* β-silicon nitride (space group P63/m), manganese-for-silicon substitution: HSE06 (remark: this method missed its lab check) maximum stable charge state, q_max 1 e, q_min (lowest stable charge state) -2 e
* amorphous InGaZnO4, O atom (neighbours Ga at 1.98 Å (which has 4 O), In at 2.10 Å (5 O), Zn at 2.14 Å (4 O), In at 2.18 Å (5 O); 2.45 Å from the defect) at interstitial H (charge -1; as H on metal; nearest metals Zn at 1.7 Å, Ga at 1.8 Å, Zn at 2.7 Å, Ga at 2.9 Å and Zn at 3.0 Å): r2SCAN ΔSCF (remark: not checked against measurements; a learned potential made the glass; usually not the lowest form at this charge; without the cell's charged background, about 0.2 eV higher per unit of positive charge) O 1s core-level shift (CLS) from the mean O binding energy in the pristine film -0.12 eV
* La-doped wurtzite Al0.75Sc0.25N with La on 12.5% of cation sites, zero stress, single Al30Sc12La6N48 SQS, homogeneous polarization switching via the nonpolar h-BN-like phase: LDA (remark: not checked against measurements) barrier height for polarization switching 125.4 meV per formula unit, total energy change on polarization reversal with the dopant configuration frozen 17.6 meV per formula unit, switched charge density along c divided by two (Ps) 106.7 μC/cm²
* 180° domain boundary on (10-10) in wurtzite ZnS, IDB*, zigzag orientation, biaxial strain ε = +4% in the plane normal to [0001]: r2SCAN+rVV10 (remark: not checked against measurements) domain wall energy 120 mJ/m², areal energy barrier for rigid domain-wall motion by one step 191.1 mJ/m², activationless field for motion of the whole domain wall at 0 K 20 MV/cm, polarization difference across the domain wall 116.5 μC/cm²
* a-HfO2/a-InGaZn4O7 interface with a nearby oxygen vacancy, 5.5 Å into the amorphous HfO2 from interface 2, total charge +2, reaction: H in the O vacancy + H on a nearby anion → the vacancy + H2: HSE06 (remark: one path at one site in one model; the H2 is bound to the site; the reactants have a lower arrangement; not checked against measurements) reaction energy ΔEr (EFS − EIS) 1.42 eV
* gas-phase dissociation TiCp2Cl2⁺ → TiCpCl2⁺ + Cp: ωB97M-V//ωB97X-D3(BJ) (remark: not checked against measurements) reaction energy for dissociation at 0 K 1.81 eV
* cuprite (dicopper oxide), ruthenium in an interstitial position, at the chemical-potential limit giving the lowest formation energy, Δμ(Ru) = -0.45 eV (elemental reference): r2SCAN with HSE06 band edges (remark: a lower state may be missing; the guest may have taken a host atom's site; not checked against measurements) charge-state +1 formation energy (EF at the VB maximum) 2.94 eV, charge-state 0 formation energy (EF at the VB maximum) 4.10 eV, formation energy with the Fermi level at midgap 3.96 eV
* amorphous In-Ga-Zn-O (In:Ga:Zn = 3:1:2), Zn atom (neighbours O at 1.94, 2.01, 2.02 and 2.15 Å; nearest metal In at 3.02 Å; 2.1 Å from the defect) at an O vacancy (charge +1; the missing O was bonded to 1 In, 2 Ga and 1 Zn; nearest metals In at 1.8 Å, Ga at 2.1 Å, Zn at 2.1 Å, Ga at 2.2 Å and In at 3.8 Å): HSE06 on r2SCAN geometries (remark: a learned potential made the glass; it may ionize in a larger cell; this form is never the stable one in HSE06) site-projected s spin magnetisation (PAW sphere) 0.004 electrons, p-electron spin moment of the atom within its PAW sphere 0.002 electrons, atomic d spin population ρd within the PAW radius 0.003 electrons